[r²SCAN+U] triclinic Fe₃Cr₂Sb(PO₄)₆ (P1, triclinic): elastic constant C11 = 189 GPa, elastic constant C12 = 121 GPa, elastic constant C13 = 94.0 GPa, elastic constant C22 = 204 GPa, elastic constant C23 = 104 GPa, elastic constant C33 = 200 GPa
[r²SCAN] cubic PdCuZnGa (F4̄3m, cubic): Drude plasma energy ħΩ_p = 8.81 eV, square root of the mean-square Fermi velocity = 12.2 ×10⁵ m/s, λ × ρ_0 = 7.78 ×10⁻¹⁶ Ω m²